Calculated properties

At the DFT (r2SCAN) level, MgScVO4 (Imma) shows an energy of formation of -3.14 eV per atom.